Calculations on TaCoRh2 (space group P4/mmm) with MACE-MPA-0 (machine-learned potential) (remark: without LO-TO splitting) yield an ω_max(Γ) of 210 cm^-1.